Simulation summary

Formula & Symmetry & System & Functional & Result \\
\hline
Y10Pt5Sn & #125 & - & r2SCAN meta-GGA & atomic volume 25.0 Å³/atom \\
Ba2TiO3(O2) & P212121 & (001) surface & r2SCAN meta-GGA & surface energy σ 0.55 J/m² \\
TiCrIn5 & #65 & - & r2SCAN meta-GGA & ρ 7.38 g/cm³; cohesion energy 2.98 eV atom⁻¹; density of states at the Fermi level 0.55 per eV per atom \\
Ba2CaCrO6 & #225 & - & r2SCANh & atomic volume 13.7 Å³/atom \\
Mg5Cd24GeSe30 & C2 & - & HSEsol & atomic volume 27.6 Å³/atom \\
RbNa2Sc2InO6 & #194 & - & HSE06 hybrid DFT & atomic volume 12.9 Å³/atom \\
Lu2FeIr5B2 & #127 & (110) facet & r2SCAN meta-GGA & vacuum work function 4.06 eV \\
Sc7HfW11SbO48 & #1 & - & HSE06 hybrid DFT & calculated min. direct gap 5.56 eV; calculated band gap with SOC 5.50 eV \\